Within RPBE on rescaled rev-vdW-DF2 geometries, one oxygen atom incorporated in delta-phase Ni2Si at the nickel lattice site 3.8 Å below the (100) surface terminated by nickel (cell edges b₀ < a₀ < c₀, O sits off the site in the optimized structure) (remark: the same calculation in rev-vdW-DF2 missed its lab check on pure metals; the clean slab may be magnetic) is found to have an energy of substituting oxygen from gaseous H2O less H2 for nickel, with the removed atom going to ferromagnetic solid nickel of 2.84 eV. Within BEEF-vdW on rescaled rev-vdW-DF2 geometries, a substitutional C atom in the top layer of W(100) (C displaced from the lattice site after relaxation) (remark: the same calculation in rev-vdW-DF2 missed its lab check on pure metals; metastable, as the impurity lies lower away from the site) is found to have a ΔE for host + CH4(g) → host with C in place of one W + 2 H2(g) + W(s) of 0.93 eV and an energy of segregation from the corresponding site 4.6 Å deep to this site (negative if favorable) of -3.40 eV. Within BEEF-vdW on rescaled rev-vdW-DF2 geometries, a substitutional Ru atom in the topmost atomic layer of the stepped Rh(211) surface (remark: the same calculation in rev-vdW-DF2 missed its lab check on pure metals) is found to have a ΔE_sub (Ru from Ru(s), Rh to Rh(s)) of 0.55 eV and an energy of segregation from the corresponding site 4.5 Å deep to this site (negative if favorable) of 0.49 eV. one Pt atom replacing one Si atom 0.5 Å under the Si-terminated (112) face of MoSi2 in its tetragonal form was studied in r2SCAN+rVV10 on rescaled rev-vdW-DF2 geometries (remark: the same calculation in rev-vdW-DF2 missed its lab check on pure metals), where its ΔE_sub (Pt from Pt(s), Si to Si(s)) equals -0.21 eV and its energy of segregation from the corresponding site 4.4 Å deep to this site (negative if favorable) equals -2.58 eV. Sn substituting for one Si atom at a depth of 6.1 Å in Si-terminated CoSi2(111) was studied in rev-vdW-DF2 (remark: this method missed its lab check on pure metals; the thin clean slab is slightly more stable with its upper planes slid), where its formation energy of substitutional Sn on the Si site (relative to bulk solid α-Sn and Si) equals 1.70 eV. Within r2SCAN+rVV10 on rescaled rev-vdW-DF2 geometries, P in place of one Mo atom 2.5 Å below the Mo(111) surface (remark: the same calculation in rev-vdW-DF2 missed its lab check on pure metals) is found to have a substitutional incorporation energy (P source: gaseous PH3 minus 3/2 H2, Mo sink: crystalline Mo) of 0.22 eV and an energy of segregation from the corresponding site 5.2 Å deep to this site (negative if favorable) of -0.03 eV. Within r2SCAN+rVV10 on rescaled rev-vdW-DF2 geometries, N in place of one Ni atom 0.1 Å below the Ni/Si-terminated NiSi(010) surface (axes b < a < c, N relaxes off the site) (remark: the same calculation in rev-vdW-DF2 missed its lab check on pure metals) is found to have an incorporation energy of N in place of Ni (N supplied by gaseous NH3 minus 3/2 H2, removed atom added to the ferromagnetic Ni crystal) of 1.01 eV and an energy of segregation from the corresponding site 5.0 Å deep to this site (negative if favorable) of -1.92 eV. substitutional Pt at the Ta site 0.8 Å below the Si-terminated TaSi2(10-12) surface was studied in BEEF-vdW on rescaled rev-vdW-DF2 geometries (remark: the same calculation in rev-vdW-DF2 missed its lab check on pure metals), where its ΔE_sub (Pt from Pt(s), Ta to Ta(s)) equals 0.21 eV and its energy of segregation from the corresponding site 4.2 Å deep to this site (negative if favorable) equals -1.52 eV. Within r2SCAN+rVV10 on rescaled rev-vdW-DF2 geometries, one Ti atom filling a monovacancy 2.2 Å beneath the Ir(111) surface (remark: the same calculation in rev-vdW-DF2 missed its lab check on pure metals) is found to have a ΔE_sub (Ti from Ti(s), Ir to Ir(s)) of -3.63 eV and an energy of segregation from the corresponding site 4.4 Å deep to this site (negative if favorable) of -0.72 eV. O in place of one Ti atom 4.5 Å below the Si-terminated C49-TiSi2(021) surface (axes a < c < b, O relaxes off the site) was studied in r2SCAN+rVV10 on rescaled rev-vdW-DF2 geometries (remark: the same calculation in rev-vdW-DF2 missed its lab check on pure metals; the real surface would probably be partly covered by its own adatoms), where its O_Ti defect formation energy with chemical potentials from gas-phase H2O minus H2 for O and the elemental solid for Ti equals 3.60 eV. P_Cu in CuAl2(001) (θ phase, Al-terminated, site depth 3.5 Å) was studied in RPBE on rescaled rev-vdW-DF2 geometries (remark: the same calculation in rev-vdW-DF2 missed its lab check on pure metals), where its substitutional incorporation energy (P source: gaseous PH3 minus 3/2 H2, Cu sink: crystalline Cu) equals 1.25 eV. Cl substituting for one Al atom at a depth of 2.9 Å in Al-terminated NiAl(100) was studied in BEEF-vdW on rescaled rev-vdW-DF2 geometries (remark: the same calculation in rev-vdW-DF2 missed its lab check on pure metals; the clean slab may be magnetic; run without spin, though it may be magnetic), where its substitution energy of Cl for Al (Cl referenced to gas-phase HCl minus ½ H2, Al to solid Al) equals 4.26 eV.